With an independent-particle absorption spectrum (r²SCAN, shifted to HSE06's gap), we obtain for BiMg2VO6 (Cmcm) (gap: HSE06, wavelength: 589, thickness: 500) a calculated height of the onset of absorption above the band gap of 0.01 eV, a refractive index at 589 nm of 2.05 and a birefringence at 589 nm of 0.062.

Calculations on orthorhombic ScInS3 (Cmc21, orthorhombic) (gap: HSE06, wavelength: 589, thickness: 500) with an independent-particle absorption spectrum (r²SCAN, shifted to HSE06's gap) yield a calculated height of the onset of absorption above the band gap of 0.26 eV, a refractive index at 589 nm of 2.59 and a birefringence at 589 nm of 0.260.

With an independent-particle absorption spectrum (r²SCAN, shifted to HSE06's gap), we obtain for monoclinic YAlSe3 (P21/c, monoclinic) (gap: HSE06, wavelength: 589, thickness: 500) a calculated height of the onset of absorption above the band gap of 0.27 eV, a refractive index at 589 nm of 2.55 and a birefringence at 589 nm of 0.012.

Calculations on triclinic Li12Fe4SbO3(HPO4)3(PO4)4(OH) (P1, triclinic) (gap: own, wavelength: 589, thickness: 500) with r²SCAN+U yield a calculated height of the onset of absorption above the band gap of 0.08 eV, a calculated Kane energy of the transition across the least direct gap of 0.00 eV, a refractive index at 589 nm of 1.77 and a birefringence at 589 nm of 0.108.

Calculations on MgCd4Se5 (I-4) (gap: HSE06, wavelength: 589, thickness: 500) with an independent-particle absorption spectrum (r²SCAN, shifted to HSE06's gap) yield a calculated height of the onset of absorption above the band gap of 0.02 eV, a refractive index at 589 nm of 2.66 and a birefringence at 589 nm of 0.002.

Calculations on tetragonal Rb2MgSnTe4 (I-42m, tetragonal) (gap: HSE06, wavelength: 589, thickness: 500) with an independent-particle absorption spectrum (r²SCAN, shifted to HSE06's gap) yield a calculated height of the onset of absorption above the band gap of 0.66 eV, a refractive index at 589 nm of 2.75 and a birefringence at 589 nm of 0.304.

Calculations on monoclinic Re3Se4Br (P21/c, monoclinic) (gap: G0W0, wavelength: 589, thickness: 500) with an independent-particle absorption spectrum (r²SCAN+rVV10, shifted to G0W0's gap) yield a calculated height of the onset of absorption above the band gap of 0.11 eV, a refractive index at 589 nm of 3.41 and a birefringence at 589 nm of 0.284.

With an independent-particle absorption spectrum (r²SCAN, shifted to HSE06's gap), we obtain for Ruddlesden-Popper Ca3Ti2O7 (gap: HSE06, wavelength: 589, thickness: 500) a calculated height of the onset of absorption above the band gap of 0.14 eV, a refractive index at 589 nm of 2.17 and a birefringence at 589 nm of 0.036. Measurements on it find a refractive index of 2.16 (at 589 nm, least principal value).

Calculations on hexagonal Zn2GaO2N (P63mc, hexagonal) (gap: HSE06, wavelength: 589, thickness: 500) with an independent-particle absorption spectrum (r²SCAN, shifted to HSE06's gap) yield a calculated height of the onset of absorption above the band gap of 0.02 eV, a refractive index at 589 nm of 2.16 and a birefringence at 589 nm of 0.006.